Simulation summary

PBEsol on HSE06 geometries predicts that the O self-interstitial (O(i)) in bixbyite yttria (charge -1, spin 1/2, about C1 symmetry, nucleus: Y with 6 O at 2.24 to 2.32 Å, 3.96 Å from the atom with the most spin) (remark: this charge is never the stable one; the isotropic part lacks core polarization) has an isotropic hyperfine constant a of yttrium-89 of -0.46 MHz and an axial component b of the ⁸⁹Y hyperfine tensor (where A∥ = a + 2b) of -0.93 MHz.